We ran r²SCAN on Cr at infinite dilution in Ni<sub>8</sub>GeSi<sub>7</sub> (P-1) (remark: it replaces Ni) and found that its enthalpy of solution at saturation is 0.98 eV, its solute relaxation volume is 3.4 Å³ per solute atom and its solute magnetic moment is 1.8 Bohr magnetons.
When Al migration by the vacancy mechanism in ZrO2 (P21/c) (monoclinic, on Zr's site, paired with a vacancy of Zr, charge -5) is calculated with r²SCAN (remark: The guest and the vacancy have formal charges of one sign, so they may repel, and be kept together only by the definition), the migration barrier height along [0 0 1] is 1.85 eV, the maximum saddle-point energy of jumps in which the solute moves is 1.29 eV, the upper bound to the energy barrier for 2D migration in the (1 0 0) plane is 2.25 eV and the 3D migration energy E<sub>m</sub> (upper bound) is 3.13 eV.
We ran HSE06 on the (1 0 1) surface plane of löllingite (FeAs<sub>2</sub>) (As-terminated, with Fe beneath, from the bulk band edges) and found that its electron affinity is 3.80 eV.
When a Zn self-interstitial in RbZn<sub>2</sub>(HPO<sub>4</sub>)(PO<sub>4</sub>) (P-1) is calculated with r2SCAN with HSE06 band edges (remark: further charges may be stable), the (2+/0) charge transition level above the VBM is 2.97 eV and the (2+/0) charge transition level below the CBM is 2.99 eV.
When a Ta self-interstitial in BaTa<sub>2</sub>O<sub>6</sub> (P-31m) is calculated with r2SCAN with HSE06 band edges, the zero-phonon line (ZPL) for hole capture at q = +4 is 3.29 eV, the structural relaxation energy after a defect of charge +4 captures a hole is 1.11 eV, the average vibrational quantum for hole capture by a center of charge +4 is 80 meV, the classical NMP hole-capture barrier (initial charge state +4) is 1.06 eV, the luminescence band maximum for radiative capture of a hole by the defect with charge +4 is 2.17 eV and the FWHM at 300 K of the luminescence from hole capture by a centre of charge +4 is 0.73 eV.
We ran r²SCAN on a (1 1 1)-oriented L12 CrPt<sub>3</sub> surface (CrPt<sub>3</sub>-terminated, with CrPt<sub>3</sub> beneath) and found that its mean in-plane tensile surface stress is 3.2 N/m.
We ran r2SCAN+rVV10 on a self-trapped hole polaron in Rb<sub>2</sub>AgNbS<sub>4</sub> (Fddd) and found that its trapping energy E<sub>trap</sub> is 0.05 eV, its energy level above the valence band maximum is 0.39 eV and its lattice deformation energy is 0.34 eV.
When a (1 0 0)-oriented MgRh<sub>3</sub>Al<sub>2</sub> surface (P4/mmm) (MgAl<sub>2</sub>-terminated, with 3 Rh beneath) is calculated with r²SCAN, the vacuum work function is 2.80 eV.
We ran r2SCAN+rVV10 on a (0 0 1)-oriented Tl<sub>2</sub>CO<sub>3</sub> surface (C2/m) (O-terminated, with Tl beneath, from the bulk band edges) and found that its electron affinity is 2.86 eV.
We ran r2SCAN with HSE06 band edges on an O self-interstitial in ZrGeO<sub>4</sub> (I4<sub>1</sub>/a) and found that its (2+/+) charge transition level above the VBM is 0.78 eV, its (2+/+) charge transition level below the CBM is 5.00 eV, its (+/0) charge transition level above the VBM is 1.11 eV, its (+/0) charge transition level below the CBM is 4.67 eV, its (0/2-) charge transition level above the VBM is 2.82 eV and its (0/2-) charge transition level below the CBM is 2.96 eV.
We ran r²SCAN on a (2 1 1)-oriented Ta<sub>3</sub>Ga<sub>2</sub> surface (P4/mbm) (terminated by half a plane of Ta, with Ta and 2 Ga beneath) and found that its vacuum work function is 4.48 eV.
We ran r2SCAN with HSE06 band edges on La on the Ga site in rhombohedral LaGaO<sub>3</sub> (R-3c) and found that its ZPL position for electron capture by a center of charge +1 is 4.45 eV, its reorganisation energy λ for electron capture by a centre of charge +1 is 1.34 eV, its ⟨ħω⟩ (e⁻ capture, initial q = +1) is 61 meV, its classical energy barrier to non-radiative electron capture by the defect in charge state +1 is 1.81 eV, its emission maximum assuming radiative electron capture by a center of charge +1 is 3.11 eV and its photoluminescence linewidth at 300 K for recombination of a conduction-band electron with the defect in charge state +1 is 0.74 eV.